Calculations on perovskite-type CdHfO$_3$ (sp. gr. R3c, zero applied stress, pseudo-cubic basis with c ≥ b ≥ a) with r2SCAN+rVV10 yield a lattice parameter a of 3.986 Å, a unit-cell dimension b of 3.986 Å, a lattice parameter c of 3.986 Å and a volume per formula unit of 63.22 Å^3.
Calculations on β-Ga2O3 (C2/m) with Hf on 4.17% of the Ga sites (1.6×10²¹ cm⁻³) (periodic array of neutral dopants, site beside 6 O, at the undoped r2SCAN lattice, site symmetry m, no spin-orbit coupling) with TASK on r2SCAN geometries (remark: not checked against measurements) yield an electron–dopant coupling strength (RMS matrix element × cell volume, Δk = 0.67 Å⁻¹, 1.21 eV from the CB edge) of 7 eV Å³.
Calculations on the initial uptake of tricarbonyl(trimethylenemethane)ruthenium after the inhibitor CF3COOH (100 Pa; a full layer wherever it stays) on bare Ru(0001) as against amorphous SiO$_2$ with 4.1 × 10¹⁴ OH/cm² (under 10 Pa of precursor) with transition-state theory on rev-vdW-DF2//r2SCAN+rVV10 (no better than guessing on published processes) (remark: this method missed its lab check on sticking probabilities; first steps on ideal surfaces, not a film's selectivity; one patch of a glass that a learned potential made; the reference surface relaxed to a lower form; the slab has a lower form; this approach missed its lab check on selectivity) yield a log10 of the uptake selectivity for Ru(0001) over SiO$_2$ (ratio of rates) at 150 °C of -32.9.
Calculations on a surface Hf atom (bonded to 6 O, and to O of the adsorbate; 3.1 Å below the adsorbate-free surface's top heavy atom) beside reacted hexafluoroacetylacetone (enol) (split into C5HF6O2 (on Hf) and H (on O)) on a-HfO$_2$ functionalized with OH at 6.7 groups/nm² (surface coverage 0.84 nm⁻²) with PBEsol ΔSCF on r2SCAN+rVV10 geometries (remark: its lab check passed, but had no case like this; one small patch, and a learned potential made the glass; other products may be lower; less sure for a transition metal in a compound) yield a Hf 4f7/2 BE shift from the substrate signal of 0.59 eV.
Calculations on the gas-phase ion-pair process e⁻ + IrO(OH) → IrO⁺ + OH⁻ + e⁻ with CCSD(T)//ωB97X-D3(BJ) (remark: not checked against measurements; some of this molecule's thresholds have a large triples correction) yield a thermodynamic threshold (T = 0 K) of 12.27 eV.
Calculations on Si–O bond cleavage in Si(OH)$_3$-OSiH$_3$ (a cluster model of SiO$_2$) by OH⁻ in aqueous solution (plus 3 explicit H2O, etchant conc. 1 M, proceeding associatively) with LC-ωPBE-D3(BJ)/SMD//B3LYP-D4 (remark: this method missed its lab check) yield a G$_{rel}$ of the reactant complex (RC) at 25 °C, with the infinitely separated reactants set to zero of -13.7 kJ mol⁻¹, a Gibbs free energy difference ΔG at 25 °C of transition state 1 (Si-O formation accompanied by H transfer) with respect to the sum of the isolated reactants of 46.1 kJ mol⁻¹, a free energy of the adduct intermediate relative to the isolated reactants at 25 °C of 13.4 kJ mol⁻¹, a ΔG(isolated reactants → transition state 2) for cleavage of the Si–O bond at 25 °C of 36.8 kJ mol⁻¹ and a ΔG$_{PC}$ relative to isolated reactants (T = 25 °C) of -7.7 kJ mol⁻¹.
Calculations on an adlayer of NH2 on Si-terminated MnP-type RhSi(011) (axes b < a < c) (1.58 nm² cell) with r2SCAN+rVV10//rev-vdW-DF2 (remark: not checked against measurements; the surface itself rearranges; may be far too high, as forms that rebuild the surface were set aside) yield an average formation energy per adsorbate at a coverage of 13.9 nm⁻², relative to gas-phase NH$_3$ and H$_2$ of -0.13 eV.
Calculations on the Ni(110)/w-AlN(0001)/Ni(110) capacitor in short circuit (single-domain film of 8 cation layers, abrupt interfaces, fcc-Ni coherently strained to the film) with r2SCAN+rVV10 (remark: not checked against measurements) yield a principal strain ε$_{min}$ of the electrode constrained to the film lattice (negative if compressive) of -3.7 % and a major principal strain imposed on the electrode to fit the film (positive in tension) of 1.7 %.
With r2SCAN+rVV10//rev-vdW-DF2, we obtain for the reaction Rh(EtCp)(chd)(g) + 13 O2(g) → Rh(s) + 13 CO2(g) + 17/2 H2(g) (chd: 1,3-cyclohexadiene) (remark: this method missed its lab check, putting depositions too far uphill) a reaction energy (electronic) of -49.76 eV, a reaction Gibbs energy at 200 °C with all gaseous species at partial pressures of 1 bar of -55.01 eV, a reaction Gibbs energy at 300 °C with all gaseous species at partial pressures of 1 bar of -55.86 eV and a reaction Gibbs energy at 400 °C with all gaseous species at partial pressures of 1 bar of -56.74 eV.
Calculations on the model's 12 N atoms bonded to three Ga and one Al in the GaN in a stack of Al$_2$O$_3$/GaN(0001) interface with PBEsol on HSE06 geometries (remark: atoms' shifts narrowly missed their lab check; one small model of the interface; the glass has partly ordered) yield a mean initial-state N 1s BE shift vs. the mean line inside the GaN of -0.25 eV, a lowest initial-state N 1s BE shift with respect to the average line position in the GaN interior of -0.38 eV and a top of the range of initial-state N 1s core-level shifts referenced to the average line inside the GaN of -0.01 eV.
With DD-RSH-CAM, we obtain for a Fe-for-Ti substitution (FeTi) in tetragonal barium metatitanate (space group P4mm) (remark: the perfect host is probably unstable at 0 K; less sure for a partly filled d or f shell; this method missed its lab check) a (1−/2−) level relative to the valence band maximum of 3.31 eV and a (1−/2−) level's depth below the conduction band minimum of 1.04 eV.
Calculations on a surface Ti atom (bonded to 7 Si, and to O of the adsorbate; 0.1 Å below the adsorbate-free surface's top heavy atom) beside reacted NO (split into N (on Si and Ti) and O (on Si and Ti)) on bare C54-TiSi2(001) (coverage 0.64 per nm²) with RPBE ΔSCF on r2SCAN+rVV10 geometries (remark: its lab check passed, but had no case like this; the thin slab distorts; the surface is metastable, as it has a lower form; its calibration, in a metal, may not carry over; other products may be lower) yield an E$_B$(Ti 2p3/2) (E$_F$ = 0, calibrated to one experimental line) of 453.77 eV.
With HSE, we obtain for a Si interstitial (Si$_\text{i}$) in c-elemental silicon (energetically preferred configuration in each charge state) an elastic dipole P at charge +2, Fermi level at the valence band maximum, with P$_{ij}$ = P δ$_{ij}$ (positive for expansion of the host) of 7.6 eV.
With CCSD(T)//ωB97X-D3(BJ), we obtain for the gas-phase dissociative ionization e⁻ + TaMe → Ta⁺ + CH3 + 2 e⁻ (remark: not checked against measurements; an atom's spin-orbit lowering may be too small) a thermodynamic threshold (T = 0 K) of 10.08 eV.
With rev-vdW-DF2, we obtain for the SiICH$_3$ adsorbate on the Si termination of TiSi(210) (axis convention b < c < a) (remark: this method missed its lab check; some starts fell apart, so it may be short-lived) a formation energy relative to CH$_4$(g), SiH$_4$(g), HI(g) and H$_2$(g) of -1.59 eV.
With harmonic transition-state theory on rev-vdW-DF2, we obtain for SiI$_2$OCH$_3$* → SiIOCH$_3$* + I* on the Si-terminated NbSi$_2$(10$\bar{1}$2) surface (remark: this method missed its lab check on barriers) a log₁₀ of the forward rate constant k$_f$ (s⁻¹) at 200 °C of 11.4, a log₁₀ of the forward rate constant k$_f$ (s⁻¹) at 300 °C of 11.6 and a log₁₀ of the forward rate constant k$_f$ (s⁻¹) at 400 °C of 11.7.
Calculations on P on Si's site next to P on Si's site in α-quartz SiO2 (space group P3221) (charge +1, spin 1/2, about C1 symmetry, nucleus: O with 1 P at 1.55 Å and 1 Si at 1.67 Å, 4.24 Å from the atom with the most spin) with r2SCAN on HSE06 geometries (remark: this charge is never the stable one) yield a ¹⁷O C$_Q$ of -6.75 MHz and a spin density integrated over the atom's Voronoi cell of 0.017 electrons.
Calculations on zinc blende ZnO doped with 4.17% Ca on the cation sites (no applied stress, one SQS realization with cell contents Zn$_{46}$Ca$_2$O$_{48}$) with r2SCAN+rVV10 (remark: not checked against measurements) yield a lattice parameter a of 4.563 Å.
Calculations on the aqueous equilibrium [Bi(NH3)(H2O)7]³⁺ ⇌ [Bi(NH3)(OH)(H2O)4]²⁺ + 2 H2O + H⁺ with PBE0-D3(BJ)/SMD//B3LYP-D4 with 12 explicit outer waters (remark: the same calculation in ωB97M-V/SMD missed its lab check; the method's mean absolute error on like measurements is 2.2 log units) yield an acid ionization constant (pK_a) at 25 °C of 0.7.
With LAK + Landauer transport, we obtain for the bcc W(110) / Rh2Si-terminated MnP-type RhSi(101) junction (listed from the bottom up, matched at 11:3 surface cells, strained by up to 2.2%, each crystal's close-packed rows turned from the last one's by 4°) (remark: the same calculation in r2SCAN missed its lab check on sharp joins of pure metals; an idealized interface; may not be converged; sensitive to the cell, as the crystal has few channels) an ASR (area-specific resistance) of 6.03 fΩ m², a R̄ (incident from bottom W) of 84.7 %, a mean electron reflection probability, upper RhSi side of 44.7 % and a Landauer conductance per unit cross-sectional area of 0.1072 ×10¹⁵ S/m².
Calculations on wurtzite AlN doped with 8.33% La on the cation sites ((0001) film under +1% biaxial strain, one quasirandom Al$_{44}$La$_4$N$_{48}$ supercell, lowest of the unconstrained polarization-reversal paths found, 48 f.u. reversed) with GGA-PBEsol (remark: not checked against measurements) yield an energy barrier for polarization reversal of 58.8 meV per formula unit.
With ωB97M-V/C-PCM//B3LYP-D4 with no outer waters and a literature proton hydration energy, we obtain for the aqueous half-reaction [TiCl2(H2O)4]²⁺ + e⁻ ⇌ [TiCl2(H2O)4]⁺ (remark: the same calculation in ωB97M-V/SMD missed its lab check) a standard reduction potential vs. SHE of 1.95 V.
Calculations on a Zn atom (bonded to 4 O; 3.15 Å from the defect) at interstitial H (charge -1; as H on metal; nearest metals Zn at 1.6 Å, Zn at 1.7 Å, Zn at 2.5 Å, Zn at 2.9 Å and Zn at 3.1 Å) in amorphous InGaZnO4 of low density (5.53 g/cm³) with HSE06 on r2SCAN geometries (remark: such values missed their lab check; a learned potential made the glass; usually not the lowest form at this charge; includes a lasting rearrangement of the glass) yield a ⁶⁷Zn quadrupole coupling C_Q (eQV_zz/h) of -24.0 MHz.
With PBEsol + transition-state theory with r2SCAN vibrations, we obtain for a Si interstitial (Si$_\text{i}$) in orthorhombic ZrSi$_2$ (zirconium disilicide) (space group Cmcm) (remark: the same calculation in r2SCAN missed its lab check on diffusion in compounds) a log10 D$_d$ ∥ a (defect diffusivity in cm²/s, T = 300 °C) of -9.8.